| compound | symmetry | system | method | remark | result |
|---|---|---|---|---|---|
| ordered CuIn<sub>0.5</sub>Ga<sub>0.5</sub>O<sub>2</sub> | No. 51 | Hg<sub>Ga</sub>, 1 out of 4 | r²SCAN+rVV10 | - | total spin moment m<sub>s</sub> of the cell 1 Bohr magnetons; largest atomic spin magnetic moment 0.115 Bohr magnetons |
| ordered Ge<sub>0.5</sub>Si<sub>0.5</sub>O<sub>2</sub> | No. 113 | neutral V<sub>Ge</sub>, 24-atom supercell | DFT-PBE | doubtful: the moment doesn't fit the electron count, so bands are partly filled on this k-mesh | total spin moment m<sub>s</sub> of the cell 3.684 Bohr magnetons; largest atomic spin magnetic moment 0.451 Bohr magnetons |
| hafnium titanium vanadium oxide HfTi<sub>2</sub>VO<sub>8</sub> | No. 10 | neutral v<sub>O</sub> (next to 2 Ti and 1 V), 24-atom supercell | DFT-PBEsol | - | total spin moment m<sub>s</sub> of the cell 4 Bohr magnetons |
| hafnium nitride iodide (HfNI) | - | neutral V<sub>Hf</sub> in a sheet, supercell of 24 atoms at an in-plane biaxial strain of -2% | DFT-PBEsol | doubtful: the moment doesn't fit the electron count, so bands are partly filled on this k-mesh | total spin moment m<sub>s</sub> of the cell 1.625 Bohr magnetons; largest atomic spin magnetic moment 0.297 Bohr magnetons |
| HfSiC<sub>2</sub> | No. 156 | La<sub>Hf</sub> (site 3 of 3), 1 out of 12 | rSCAN | - | total spin moment m<sub>s</sub> of the cell 1 Bohr magnetons; largest atomic spin magnetic moment 0.375 Bohr magnetons |
| iron nickel fluoride FeNiF<sub>4</sub> | No. 65 | neutral H<sub>i</sub>, 24-atom supercell | DFT-PBE | doubtful: the moment doesn't fit the electron count, so bands are partly filled on this k-mesh | total spin moment m<sub>s</sub> of the cell 9.536 Bohr magnetons; largest atomic spin magnetic moment 3.347 Bohr magnetons |
| scandium indium nitride Sc<sub>6</sub>InN<sub>7</sub> | No. 12 | neutral V<sub>Sc</sub> (site 1 of 3), 28-atom supercell | DFT (LDA) | doubtful | total spin moment m<sub>s</sub> of the cell 0.003 Bohr magnetons; largest atomic spin magnetic moment 0.001 Bohr magnetons |
| ordered Ta<sub>0.75</sub>Nb<sub>0.25</sub>NO | No. 8 | C<sub>N</sub> (next to 1 Nb and 1 Ta), 25% C doping | DFT-r2SCAN | - | total spin moment m<sub>s</sub> of the cell 1 Bohr magnetons; largest atomic spin magnetic moment 0.369 Bohr magnetons |
| willemite-II trisilicon tetranitride | - | C<sub>N</sub>, 1 out of 16 | DFT-PBE | - | total spin moment m<sub>s</sub> of the cell 0.999 Bohr magnetons; largest atomic spin magnetic moment 0.346 Bohr magnetons |
| ordered In<sub>0.5</sub>Al<sub>0.5</sub>N | No. 156 | neutral V<sub>In</sub> (site 3 of 3), 36-atom supercell | WC | doubtful: the moment doesn't fit the electron count, so bands are partly filled on this k-mesh | total spin moment m<sub>s</sub> of the cell 2.704 Bohr magnetons; largest atomic spin magnetic moment 0.615 Bohr magnetons |
| hafnium zirconium titanium nitride HfZrTiN<sub>3</sub> | No. 156 | vanadium atom occupying a Hf lattice site, 1 out of 4 | HSE03 | - | total spin moment m<sub>s</sub> of the cell 2.156 Bohr magnetons; largest atomic spin magnetic moment 1.874 Bohr magnetons |
| strontium ruthenium niobium oxide Sr<sub>2</sub>RuNbO<sub>6</sub> | No. 87 | neutral V<sub>O</sub> (6-fold site), 30-atom supercell | HSE03 | - | total spin moment m<sub>s</sub> of the cell 3 Bohr magnetons; largest atomic spin magnetic moment 0.771 Bohr magnetons |
| ordered In<sub>0.75</sub>Ga<sub>0.25</sub>Se<sub>0.5</sub>S<sub>0.5</sub> | No. 156 | As<sub>S</sub> (site 2 of 2), 1 out of 8 | PBE+D3(BJ) | doubtful: the moment doesn't fit the electron count, so bands are partly filled on this k-mesh | total spin moment m<sub>s</sub> of the cell 0.555 Bohr magnetons; largest atomic spin magnetic moment 0.062 Bohr magnetons |
| stannite Cu2CdSnS4 | I-42m | neutral Cd vacancy, 32-atom cell | r²SCAN+rVV10 | doubtful: the moment doesn't fit the electron count, so bands are partly filled on this k-mesh | total spin moment m<sub>s</sub> of the cell 0.889 Bohr magnetons; largest atomic spin magnetic moment 0.056 Bohr magnetons |
| ordered Hf<sub>0.75</sub>Zr<sub>0.25</sub>O<sub>2</sub> | No. 111 | neutral V<sub>Hf</sub> (site 1 of 2), 24-atom supercell | DFT-r2SCAN | - | total spin moment m<sub>s</sub> of the cell 4 Bohr magnetons; largest atomic spin magnetic moment 0.676 Bohr magnetons |
| ordered Cd<sub>0.5</sub>Zn<sub>0.5</sub>S | No. 156 | neutral V<sub>Cd</sub> (site 4 of 4), 48-atom supercell | DFT (LDA) | doubtful: the moment doesn't fit the electron count, so bands are partly filled on this k-mesh | total spin moment m<sub>s</sub> of the cell 1.399 Bohr magnetons; largest atomic spin magnetic moment 0.330 Bohr magnetons |
| Na<sub>3</sub>Cl<sub>2</sub>Br | No. 187 | neutral V<sub>Na</sub> (next to 6 Cl), 24-atom supercell | DFT-PBEsol | doubtful | total spin moment m<sub>s</sub> of the cell 0.001 Bohr magnetons; largest atomic spin magnetic moment 0.000 Bohr magnetons |
| ferroelectric lithium metaniobate | No. 161 | neutral F<sub>i</sub>, 40-atom supercell | DFT (LDA) | - | total spin moment m<sub>s</sub> of the cell 1 Bohr magnetons; largest atomic spin magnetic moment 0.347 Bohr magnetons |
| rutile germanium(IV) oxide | No. 136 | N<sub>O</sub>, 1 out of 16 | DFT-PBEsol | - | total spin moment m<sub>s</sub> of the cell 1 Bohr magnetons |
| magnesium zinc oxide Mg<sub>2</sub>ZnO<sub>3</sub> | No. 187 | Au<sub>Mg</sub> (site 3 of 3), 1 out of 16 | PBEsol+U | - | total spin moment m<sub>s</sub> of the cell 1 Bohr magnetons; largest atomic spin magnetic moment 0.345 Bohr magnetons |
| magnesium titanium nitride MgTiN<sub>2</sub> | No. 62 | S<sub>N</sub> (next to 2 Mg and 3 Ti), 1 out of 16 | DFT-r2SCAN | doubtful | total spin moment m<sub>s</sub> of the cell 0.270 Bohr magnetons; largest atomic spin magnetic moment 0.056 Bohr magnetons |
| GeSi2N4 | Pm | neutral Si vacancy (site 4 of 4), 28-atom cell | PBE+D3(BJ) | doubtful | total spin moment m<sub>s</sub> of the cell 0.367 Bohr magnetons; largest atomic spin magnetic moment 0.082 Bohr magnetons |
| ordered W<sub>0.75</sub>Mo<sub>0.25</sub>S<sub>1.25</sub>Se<sub>0.75</sub> | No. 156 | As<sub>Se</sub> (site 1 of 3), 1 out of 9 | PBE+D3(BJ) | doubtful | total spin moment m<sub>s</sub> of the cell 0.367 Bohr magnetons; largest atomic spin magnetic moment 0.057 Bohr magnetons |
| ordered Ge<sub>1.5</sub>Si<sub>1.5</sub>N<sub>4</sub> | No. 174 | neutral V<sub>N</sub> (next to 3 Si), 28-atom supercell | DFT-PBEsol | - | total spin moment m<sub>s</sub> of the cell 0.993 Bohr magnetons; largest atomic spin magnetic moment 0.095 Bohr magnetons |